Crystal; Space group; System; Theory; Remark; Result
monoclinic HfO2; P21/c; C on O's site, on the O site with 3 Hf neighbours at a mean 2.08 Å, net spin 1 μB at charge +5 and 0 μB at charge +4; HSE06 hybrid DFT; "it has rearranged away from the named sites; one charge is never the lowest (negative U)"; "mass-weighted structural difference ΔQ = (Σ m_i ΔR_i²)^½ between charge states +5 and +4 12.10 amu^½ Å; max. atomic displacement, +5/+4 2.40 Å"
β-Si3N4; P63/m; Nb on Si's site, net spin 2 μB at charge -1 and 1 μB at charge -2; DD-r2SCAN; -; "mass-weighted structural difference ΔQ = (Σ m_i ΔR_i²)^½ between charge states -1 and -2 2.19 amu^½ Å; max. atomic displacement, -1/-2 0.17 Å"
hexagonal gallium nitride; -; V_Ga-H_i pair, spin magnetic moments of 1 and 2 μB in charge states +1 and 0, respectively; DD-r2SCAN; "the spin is unsure; may be a broken-symmetry spin state"; "mass-weighted structural difference ΔQ = (Σ m_i ΔR_i²)^½ between charge states +1 and 0 1.96 amu^½ Å; max. atomic displacement, +1/0 0.21 Å"
α-quartz SiO2; P3221; interstitial Na, net spin 1 μB at charge 0 and 0 μB at charge -1, in a metastable form at charge -1; DD-r2SCAN; one charge is never the lowest (negative U); "mass-weighted structural difference ΔQ = (Σ m_i ΔR_i²)^½ between charge states 0 and -1 7.14 amu^½ Å; max. atomic displacement, 0/-1 1.07 Å"
InGaZnO4; P2/m; Pt on Ga's site, with its cations ordered, net spin 0 μB at charge +1 and 1 μB at charge 0; HISS; -; "mass-weighted structural difference ΔQ = (Σ m_i ΔR_i²)^½ between charge states +1 and 0 2.30 amu^½ Å; max. atomic displacement, +1/0 0.24 Å"
hexagonal La2O3; P-3m1; vacancy of La, net spin 1 μB at charge 0 and 0 μB at charge -1, in a metastable form at charge 0; HISS; the same atoms are lower as another defect; "mass-weighted structural difference ΔQ = (Σ m_i ΔR_i²)^½ between charge states 0 and -1 3.82 amu^½ Å; max. atomic displacement, 0/-1 0.30 Å"
an O vacancy near the interface of SiO2 on Si0.75Ge0.25(001) strained to Si; -; 2.1 Å into the amorphous SiO2 from interface 2, at a site bonded to 2 Si; HSE06 hybrid DFT; "one site in one model; one charge is only metastable; this method missed its lab check"; mass-weighted atomic displacement on charge capture or emission, ΔQ (+2/+1) 5.1 amu^½ Å
baddeleyite (zirconium dioxide); -; Li_Zr, spin magnetic moments of 0 and 1 μB in charge states -1 and -2, respectively; r2SCAN meta-GGA; one charge is never the lowest (negative U); "mass-weighted structural difference ΔQ = (Σ m_i ΔR_i²)^½ between charge states -1 and -2 6.42 amu^½ Å; max. atomic displacement, -1/-2 1.02 Å"
alpha-aluminum oxide; R-3c; Pd_Al, spin magnetic moments of 0 and 1 μB in charge states +1 and 0, respectively; HSE06 hybrid DFT; -; "mass-weighted structural difference ΔQ = (Σ m_i ΔR_i²)^½ between charge states +1 and 0 1.37 amu^½ Å; max. atomic displacement, +1/0 0.15 Å"
diamond cubic Si; Fd-3m; Cr on Si's site, net spin 2 μB at charge 0 and 3 μB at charge -1; HSE06 hybrid DFT; may be a broken-symmetry spin state; "mass-weighted structural difference ΔQ = (Σ m_i ΔR_i²)^½ between charge states 0 and -1 2.38 amu^½ Å; max. atomic displacement, 0/-1 0.19 Å"
4H-silicon carbide; -; Co_Si, hexagonal Si site, spin moment 3 μB in charge state 0 and 4 μB in charge state -1, metastable in charge state 0; r2SCAN meta-GGA; the spin is unsure; "mass-weighted structural difference ΔQ = (Σ m_i ΔR_i²)^½ between charge states 0 and -1 0.72 amu^½ Å; max. atomic displacement, 0/-1 0.06 Å"
rutile tin dioxide; P4_2/mnm; W_Sn, spin magnetic moments of 0 and 1 μB in charge states +2 and +1, respectively; DD-r2SCAN; -; "mass-weighted structural difference ΔQ = (Σ m_i ΔR_i²)^½ between charge states +2 and +1 1.93 amu^½ Å; max. atomic displacement, +2/+1 0.10 Å"
monoclinic gallium(III) oxide; -; C_O, oxygen site having 3 gallium neighbours, mean distance 1.87 Å, excess of spin-up over spin-down worth 1 μB at charge +5 and 0 μB at charge +4; DD-r2SCAN; "it has rearranged away from the named sites; the same atoms are lower as another defect; an unsure charge correction"; "mass-weighted structural difference ΔQ = (Σ m_i ΔR_i²)^½ between charge states +5 and +4 10.40 amu^½ Å; max. atomic displacement, +5/+4 1.10 Å"
zinc-blende SiGe; F-43m; interstitial Mn, an ordered alloy, net spin 5 μB at charge +2 and 4 μB at charge +1; r2SCAN meta-GGA; -; "mass-weighted structural difference ΔQ = (Σ m_i ΔR_i²)^½ between charge states +2 and +1 1.28 amu^½ Å; max. atomic displacement, +2/+1 0.08 Å"
diamond-cubic germanium; -; Sn_Ge-H_i pair, spin magnetic moments of 1 and 0 μB in charge states 0 and -1, respectively; r2SCAN meta-GGA; one charge is never the lowest (negative U); "mass-weighted structural difference ΔQ = (Σ m_i ΔR_i²)^½ between charge states 0 and -1 2.12 amu^½ Å; max. atomic displacement, 0/-1 0.12 Å"
zinc-blende gallium arsenide; -; As_Ga, spin magnetic moments of 1 and 0 μB in charge states +1 and 0, respectively; HISS; this level is far from its measurements; "mass-weighted structural difference ΔQ = (Σ m_i ΔR_i²)^½ between charge states +1 and 0 1.58 amu^½ Å; max. atomic displacement, +1/0 0.07 Å"
2H-aluminum nitride; -; V_N, spin magnetic moments of 1 and 0 μB in charge states 0 and -1, respectively; HISS; the spin is unsure; "mass-weighted structural difference ΔQ = (Σ m_i ΔR_i²)^½ between charge states 0 and -1 1.49 amu^½ Å; max. atomic displacement, 0/-1 0.11 Å"
nitrogen vacancy near the Al2O3/Al0.25Ga0.75N(0001) interface; -; z = 1.5 Å into the Al0.25Ga0.75N from interface 1, Al0.25Ga0.75N Ga face (0001) against Al2O3, coordinated by 1 Al and 3 Ga; HSE06 hybrid DFT; "one site in one model; one charge is only metastable; the defect moves or rebonds away from this site; this method missed its lab check; includes rebonding"; mass-weighted atomic displacement on charge capture or emission, ΔQ (+1/-1) 15.4 amu^½ Å